First-principles data

Si substituting for Co at the coincidence interface of Si-terminated CoSi2(111) with N-terminated WC-type TaN(0001) (substituting on the most compressed Co site, one antisite atom per 0.86 nm², matched at 7:12 surface cells, rotated by 10.9°, TaN strained by -2.2% and -2.2%) was studied in DFT-r2SCAN (remark: not checked against measurements; an idealized interface, with no sites tried inside the TaN; a lower structure may exist; the clean interface may be only metastable), where its segregation energy from substitutional solution in the CoSi$_{2}$ bulk (negative when the solute is bound) equals 0.09 eV. Within DFT-PBEsol, As substituting for Si at the Σ3 (112)[1-10] symmetric tilt grain boundary in fluorite CoSi2 (one solute atom per 1.04 nm²) (remark: not checked against measurements) is found to have an E$_{seg}$ at the most stable segregation site, relative to a substitutional site in bulk CoSi$_{2}$ (negative if bound) of -0.21 eV.